{"compound": "orthorhombic VHf2NbO8", "space_group": "Cmm2, no. 35", "system": "neutral Hf vacancy (Vac_Hf) (site 2 of 2), supercell size: 24 atoms", "method": "PBEsol", "mean outward shift of the defect site's first shell of neighbours [Å]": 0.161, "largest shift of a host atom [Å]": 0.428}
{"compound": "MgTa3B8", "space_group": "P6/mmm", "system": "neutral Ta vacancy (site 2 of 2), 48-atom cell", "method": "r2SCAN", "mean outward shift of the defect site's first shell of neighbours [Å]": -0.063, "largest shift of a host atom [Å]": 0.091}
{"compound": "tetragonal Y2Au4ZnGa3", "space_group": "P-4m2, no. 115", "system": "neutral Au vacancy (VAu) (site 3 of 3), supercell size: 30 atoms", "method": "r2SCAN", "mean outward shift of the defect site's first shell of neighbours [Å]": -0.355, "largest shift of a host atom [Å]": 0.462}
{"compound": "tetragonal Ca5Mg4Y", "space_group": "P4/mmm, no. 123", "system": "neutral Ca on the Mg site (CaMg) (site 1 of 2), supercell size: 40 atoms", "method": "r2SCAN", "mean outward shift of the defect site's first shell of neighbours [Å]": 0.157, "largest shift of a host atom [Å]": 0.219}
{"compound": "orthorhombic Al5P3Sb2", "space_group": "Imm2, no. 44", "system": "neutral P vacancy (VP) (site 1 of 2), supercell size: 50 atoms", "method": "r2SCAN", "mean outward shift of the defect site's first shell of neighbours [Å]": -0.282, "largest shift of a host atom [Å]": 0.488}
{"compound": "Pd3Se4", "space_group": "R-3m", "system": "neutral Se vacancy (site 1 of 2), 28-atom cell", "method": "r²SCAN+rVV10", "mean outward shift of the defect site's first shell of neighbours [Å]": 0.047, "largest shift of a host atom [Å]": 0.200}
{"compound": "Ta2IrB2", "space_group": "P4/mbm", "system": "neutral Ir vacancy, 30-atom cell", "method": "r2SCAN", "mean outward shift of the defect site's first shell of neighbours [Å]": 0.049, "largest shift of a host atom [Å]": 0.137}
{"compound": "monoclinic Ga3Al5P5As3", "space_group": "Cm, no. 8", "system": "neutral P vacancy (VP) (site 4 of 5), supercell size: 32 atoms", "method": "r2SCAN", "mean outward shift of the defect site's first shell of neighbours [Å]": -0.133, "largest shift of a host atom [Å]": 0.451}
{"compound": "monoclinic In2Al5P3Sb4", "space_group": "Cm, no. 8", "system": "neutral Al vacancy (VAl) (site 5 of 5), supercell size: 42 atoms", "method": "r2SCAN", "mean outward shift of the defect site's first shell of neighbours [Å]": -0.304, "largest shift of a host atom [Å]": 0.312}
{"compound": "TaPd9Sb2", "space_group": "P4/mmm", "system": "neutral Ta-on-Sb antisite, 24-atom cell", "method": "r2SCAN", "mean outward shift of the defect site's first shell of neighbours [Å]": -0.061, "largest shift of a host atom [Å]": 0.122}
{"compound": "rhombohedral Sc4Ag2ZnAl", "space_group": "R-3m, no. 166", "system": "neutral Ag on the Al site (AgAl), supercell size: 32 atoms", "method": "r2SCAN", "remark": "doubtful: the result may have an error that comes from the set-up or the analysis", "mean outward shift of the defect site's first shell of neighbours [Å]": 0.012}
{"compound": "Ba4BiI5", "space_group": "Immm", "system": "neutral Ba vacancy (6-fold site), 30-atom cell", "method": "HSE06", "mean outward shift of the defect site's first shell of neighbours [Å]": 0.053, "largest shift of a host atom [Å]": 0.358}